Simulation summary

| compound | symmetry | system | method | remark | result |
|---|---|---|---|---|---|
| CuAsO4 | I-4 | - | GGA-PBEsol | - | Debye characteristic temperature from elastic data 353.4 K |
| InGaB2N4 | I-42m | at 1.5 GPa | GGA-PBEsol | without LO-TO splitting | highest Γ-point phonon frequency 902 1/cm |
| Cu$_8$Al | No. 139 | - | GGA-PBEsol | - | bulk modulus B$_0$ 161 GPa |
| Ag4Ta2AsPO12 | P1 | - | GGA-PBEsol | - | relative permittivity ε$_r$ (electronic contribution, averaged over directions) 4.432; n$_{avg}$ (long-wavelength limit, mean over directions) 2.105 |